formula; system; theory; remark; potential energy change at 1.2 fs [eV]; potential energy change at 7.1 fs [eV]; potential energy change at 13 fs [eV]; potential energy change at 20.4 fs [eV]; potential energy change at 30.8 fs [eV]; potential energy change at 43.4 fs [eV]
(101) face of α-cristobalite SiO2, hydroxylated with 4.9 single silanols per nm², then loaded with 2.5 HF per nm²; one impact of a neutral 25 eV Ar atom, impinging along the normal, aimed 0.1 Å from the highest Si, with the line 0.65 Å from an F atom 0.4 Å over the top and 0.10 Å from an Si atom 1.1 Å under the top, surface at 0 K, depths below the host's highest atom (above it negative); r2SCAN molecular dynamics; "the total energy wasn't well conserved; one trajectory, not a mean"; -0.01; 0.13; 1.72; 8.17; 4.88; 8.71